{"formula": "AlN", "sg": "P63mc", "case": "cleavage through a sheet of Ge on Al sites in the (10-10) plane, wurtzite structure, 1.62 Ge per nm² or 1 per 4 primitive cells of the plane, neutral cell, cut between atomic planes 1.79 Å apart, with Al and N outermost on both sides", "xc": "r2SCAN+rVV10 on r2SCAN geometries", "remark": "not checked against measurements; may depend on the slab's thickness", "relaxed ΔW_sep per Ge atom (bulk-to-surface E_seg, negative if embrittling) [eV]": -2.93, "relative shift of the relaxed separation work from the pure-crystal value [%]": -14.5, "relaxed cleavage energy (sum over both faces) [J/m²]": 4.48}